DFT results

With r²SCAN, we obtain for orthorhombic HfAu<sub>2</sub>BaSe<sub>4</sub> [No. 23] a V/N of 29.2 A^3/atom.